{"compound": "SrPd2Ga", "space_group": "R-3m, #166", "method": "r2SCAN meta-GGA", "nearest-neighbour Pd–Ga distance [Å]": 2.54, "nearest-neighbour Sr–Pd distance [Å]": 3.22, "nearest-neighbour Sr–Ga distance [Å]": 3.30}
{"compound": "YSc6Mg", "space_group": "P-6m2, #187", "method": "r2SCAN meta-GGA", "d_NN(Sc–Sc) [Å]": 3.30, "nearest-neighbour Sc–Mg distance [Å]": 3.31, "nearest-neighbour Y–Sc distance [Å]": 3.32}
{"compound": "HgIn4I2Br2", "space_group": "C2/m", "method": "r²SCAN+rVV10", "nearest-neighbour In–Br distance [Å]": 2.98, "nearest-neighbour Hg–In distance [Å]": 3.08, "nearest-neighbour In–I distance [Å]": 3.22}
{"compound": "Ni6GaSn", "space_group": "P-6m2, #187", "method": "r2SCAN meta-GGA", "d_NN(Ni–Ni) [Å]": 2.45, "nearest-neighbour Ni–Ga distance [Å]": 2.55, "nearest-neighbour Ni–Sn distance [Å]": 2.58}
{"compound": "CrRu4Al3", "space_group": "P4/mmm", "method": "r2SCAN meta-GGA", "nearest-neighbour Ru–Al distance [Å]": 2.55, "nearest-neighbour Cr–Ru distance [Å]": 2.57}
{"compound": "La2LuSi2", "space_group": "P4/mbm, #127", "method": "r2SCAN meta-GGA", "d_NN(Si–Si) [Å]": 2.47, "nearest-neighbour Lu–Si distance [Å]": 3.05, "nearest-neighbour La–Si distance [Å]": 3.19}
{"compound": "FeTa2O6", "space_group": "P2, #3", "method": "r²SCAN+U", "nearest-neighbour Ta–O distance [Å]": 1.85, "nearest-neighbour Fe–O distance [Å]": 2.00}
{"compound": "La4RuPd", "space_group": "C2/c, #15", "method": "r2SCAN meta-GGA", "nearest-neighbour La–Ru distance [Å]": 2.79, "nearest-neighbour La–Pd distance [Å]": 2.90}